formula, space group, theory, result
ZrAuIn2, P4/mmm, DFT-r2SCAN, 4d orbital population per Zr atom (occupied states) 3.3; Zr 4d-band center vs. EF (occupied states) -1.95 eV; 5d orbital population per Au atom (occupied states) 9.6; Au 5d-band center vs. EF (occupied states) -4.79 eV; 5s orbital population per In atom (occupied states) 1.1; In 5s-band center vs. EF (occupied states) -5.98 eV
LaRbP4O12, #4, DFT-r2SCAN, 3p orbital population per P atom (occupied states) 1.1; VBM-referenced center of mass of the occupied P 3p partial DOS -5.56 eV; 2p orbital population per O atom (occupied states) 5.0; VBM-referenced center of mass of the occupied O 2p partial DOS -2.72 eV
Hf4AuGa3, Pmm2, DFT-r2SCAN, 4p orbital population per Ga atom (occupied states) 2.5; Ga 4p-band center vs. EF (occupied states) -2.80 eV
HfCs2BrCl5, #107, r²SCAN+rVV10, 5p orbital population per Cs atom (occupied states) 6.0; VBM-referenced center of mass of the occupied Cs 5p partial DOS -6.11 eV; 5d orbital population per Hf atom (occupied states) 2.4; 4p orbital population per Br atom (occupied states) 5.5; VBM-referenced center of mass of the occupied Br 4p partial DOS -0.90 eV; 3p orbital population per Cl atom (occupied states) 5.5